DFT results

crystal; space group; method; remark; alloy formation enthalpy from the P-6m2 parent compounds Pt2BiSn and Au2BiSn [meV/atom]
Pt-Au-Bi-Sn compound Pt3AuBi2Sn2; P3m1; DFT-PBE; doubtful: the cell and its end members may not have kept one structure; 5.356
Pt-Au-Bi-Sn compound PtAuBiSn; P3m1; PET-MAD-S 1.6 (machine-learned potential); doubtful: the cell and its end members may not have kept one structure; -24.46